We ran LDA on Cd substituting for In in Cu2TlInS4 (space group I-4) (1 in 4) (remark: doubtful: it includes the strain energy of another functional's geometry) and found that its substitution energy E_sub is 0.37 eV. When Nb incorporated on the Rh sublattice (Nb_Rh) in L12 TaRh3 (substitution level 1/24) is calculated with rMS-RPBEl (remark: doubtful: it includes the strain energy of another functional's geometry), the substitution energy E_sub is 1.03 eV. We ran PBEsol on La incorporated on the Nb sublattice (La_Nb) in Nb3Au (space group Pm-3n) (16.7% La-doped) and found that its DOS within ~0.4 eV of E_F is 0.981 states/eV per atom. We ran HSE06 on the (11-20) surface plane of BaFeO6I (space group P312) (d_slab = 5.2 Å) (remark: not the ground state; doubtful: the cell isn't fully relaxed) and found that its calculated electronic band gap is 2.29 eV. When Nb incorporated on the Ta sublattice (Nb_Ta) (site 5 of 5) in Ta5C2N3 (space group Cm) (substitution level 1/15) is calculated with r2SCAN, the substitution energy E_sub is 0.03 eV. When ZrRh3Ge2 (space group P63/mmc) is calculated with PBEsol, the E_f is -0.81 eV/atom. When Rb2AuBi (space group Cmcm) is calculated with r2SCAN, the lattice parameter a is 11.25 angstrom, the unit-cell parameter b is 7.952 angstrom and the unit-cell edge length c is 7.114 angstrom. When Sb incorporated on the Au sublattice (Sb_Au) in A15 Ta3Au (substitution level 1/16) is calculated with rev-vdW-DF2, the DOS within ~0.4 eV of E_F is 1.076 states/eV per atom.